orthorhombic CrMnCuO4 (space group Imma), (001) face, terminated by Mn2O4 over Cu, from the bulk band edges by HSE06 -> electron affinity 5.62 eV
orthorhombic Cd2MgSe2S (space group Cmc2_1), (110) face, terminated by MgCdSeS over MgCdSeS, from the bulk band edges by r2SCAN+rVV10 -> electron affinity 4.36 eV
tetragonal Al2CS (space group I-42d), (101) face, terminated by half a plane of S over Al, from the bulk band edges by HSE06 -> electron affinity 3.96 eV
monoclinic Ni2Ba2ClF7 (space group P2_1/m), (100) face, terminated by 2 F over 2 F and Ba, from the bulk band edges by r2SCAN+U -> electron affinity 2.23 eV
Zn5TeSe4 (space group I-4m2), (1110) surface, ending in Zn5TeSe4 over Zn5TeSe4, from the bulk band edges by HSE06 -> electron affinity 3.87 eV
orthorhombic aluminum(III) oxide (space group Pbcn), (100) face, terminated by O over Al, from the bulk band edges by HSE06 -> electron affinity 0.29 eV [experiment: Al2O3 (phase not stated): electron affinity 1.92 eV]
columbite-type MgV2O6 (space group Pbcn), (100) surface, ending in O over V, from the bulk band edges by HSE06 -> electron affinity 5.27 eV
triclinic copper(II) hexafluoroantimonate (space group P-1), (100) face, terminated by F over F, from the bulk band edges by r2SCAN+rVV10 -> electron affinity 8.09 eV
tetragonal B2AsP (space group I-42d), (101) face, terminated by half a plane of B over As, from the bulk band edges by r2SCAN -> electron affinity 3.82 eV
cadmium germanium diphosphide chalcopyrite, (101) face, terminated by half a plane of P over Cd, from the bulk band edges by HSE06 -> electron affinity 3.37 eV [experiment: CdGeP2 (chalcopyrite, I-42d): electron affinity 3.98 eV]
trigonal MnMgCaF6 (space group P-31c), (10-11) face, terminated by F over Mg (out of MgF) and F, from the bulk band edges by r2SCAN+U -> electron affinity 1.82 eV
triclinic K2Ni(H2P2O7)2·2H2O (space group P-1), (100) face, terminated by H (out of HO) over O (out of HO) and K, from the bulk band edges by HSE06 -> electron affinity 1.06 eV
tetragonal disodium tetrachloropalladate (space group P4/ncc), (001) face, terminated by PdCl4 over 4 Na, from the bulk band edges by r2SCAN -> electron affinity 5.46 eV
spinel CdLu2S4, (111) face, terminated by half a plane of Lu over Cd, from the bulk band edges by HSE06 -> electron affinity 3.10 eV
orthorhombic CaLiSb (space group Pnma), (210) face, terminated by Sb over Ca, from the bulk band edges by r2SCAN -> electron affinity 3.00 eV
orthorhombic ZnCd2S3 (space group Imm2), (132) face, terminated by S over Cd2ZnS, from the bulk band edges by HSE06 -> electron affinity 4.20 eV
trigonal palladium thiophosphate (space group P-3m1), (0001) face, terminated by S over P, from the bulk band edges by r2SCAN+rVV10 -> electron affinity 4.85 eV
orthorhombic CoLaB3O7 (space group Cmme), (021) face, terminated by O over 2 Co, from the bulk band edges by r2SCAN+U -> electron affinity 2.68 eV
MgZn3S4 (space group P-43m), (210) surface, ending in Mg (out of MgZn) over half a plane of S, half a plane of Zn and 2 S, from the bulk band edges by r2SCAN -> electron affinity 3.43 eV
BaMgH4 (space group Cmcm), (001) surface, ending in half a plane of H over BaMgH, from the bulk band edges by HSE06 -> electron affinity 1.62 eV
rhombohedral Be2BO3F (space group R-3c), (10-110) face, terminated by half a plane of F over O, from the bulk band edges by HSE06 -> electron affinity 2.02 eV
tetragonal barium cobalt vanadate (space group I4_1/acd), (112) face, terminated by half a plane of O over O, half a plane of Ba2O2, V, Co, half a plane of O and O, from the bulk band edges by r2SCAN+U -> electron affinity 3.79 eV
tetragonal ordered In0.5Al0.5Sb (space group P-4m2), (100) face, terminated by AlSb over InSb, from the bulk band edges by HSE06 -> electron affinity 3.77 eV
cubic ordered Ga0.875Al0.125As (space group F-43m), (100) face, terminated by half a plane of Ga over 4 As, from the bulk band edges by r2SCAN -> electron affinity 3.80 eV